| Formula | Space group | System | Method | Result |
|---|---|---|---|---|
| TaW2S2Se4 | P3m1 | at 2 GPa | r2SCAN+D3(BJ) | lattice parameter a 3.285 angstrom; length of lattice vector c 19.11 angstrom; crystal density 8.634 g/cm3; average nearest-neighbor distance ⟨d_NN⟩ 2.498 angstrom; min. S–1NN distance 2.452 angstrom; d_max from S to its first coordination shell 2.456 angstrom |
| Al2NiRh | Pmma | - | r²SCAN | lattice parameter a 4.157 angstrom; b-axis length 2.902 angstrom; length of lattice vector c 8.316 angstrom; crystal density 7.136 g/cm3; average nearest-neighbor distance ⟨d_NN⟩ 2.499 angstrom |
| MoW3O12 | Pmmm | -1.6% biaxial strain in the (010) plane | r²SCAN | lattice parameter a 3.744 angstrom; b-axis length 5.448 angstrom; length of lattice vector c 10.59 angstrom; crystal density 6.456 g/cm3; average nearest-neighbor distance ⟨d_NN⟩ 1.884 angstrom; min. W–1NN distance 1.872 angstrom |
| W3NbSe7Te | P3m1 | - | r2SCAN+D3(BJ) | lattice parameter a 3.367 angstrom; length of lattice vector c 26.17 angstrom; crystal density 8.565 g/cm3; average nearest-neighbor distance ⟨d_NN⟩ 2.563 angstrom |